## Ir(111) (clean surface), Cl atom (in Cl3Mo; bonded to Mo, and to Ir of the surface; one of 2 alike) of the adsorbed product of the step MoCl4* → MoCl3* + Cl* (earlier: MoCl5 dissociates at its bond to Cl), adsorbed at an areal density of 0.98/nm²
RPBE ΔSCF on r2SCAN+rVV10 geometries results
remark: not checked against measurements; the product may have lower forms
Cl 2p3/2 binding energy shift relative to Cl bonded to H in gas-phase HCl (work function of the adsorbate-free surface added): -3.57 eV

## clean m-HfO$_{2}$(001), Cl atom (bonded to Si; Cl-Si 2.16 Å) of intact adsorbed Si2Cl6, adsorbed at an areal density of 0.95/nm²
PBEsol ΔSCF on r2SCAN+rVV10 geometries results
remark: not checked against measurements; the surface is metastable, as it has a lower form; at best metastable, as a reacted form is lower
Cl 2p3/2 core-level shift (CLS) from the line of Cl bound to Si in gas-phase Si$_{2}$Cl$_{6}$: -2.90 eV